| compound | symmetry | case | functional | result |
|---|---|---|---|---|
| MgHgSe2 | P21/m | Cd substituting for Hg, 1 in 8 | r²SCAN | length of lattice vector a 4.043 Å; cell length b 6.857 Å; lattice constant c 7.136 Å; average distance from the impurity site to the 3 nearest atoms 2.565 Å; change in average atomic volume -0.076 % |
| Ba2In5Ga3 | P-4m2 | - | r²SCAN | length of lattice vector a 4.827 Å; lattice constant c 11.68 Å |
| AgUBa3S6 | R-3c, rhombohedral | - | PBEsol | length of lattice vector a 12.10 Å; lattice constant c 13.69 Å |
| ReMo2ZrS8 | Pmm2, orthorhombic | indium-on-molybdenum substitution (site 2 of 2), 1 in 4 | r2SCAN+D3(BJ) | length of lattice vector a 3.375 Å; cell length b 12.06 Å; lattice constant c 5.673 Å; average distance from the impurity site to the 6 nearest atoms 2.586 Å; change in average atomic volume 3.413 % |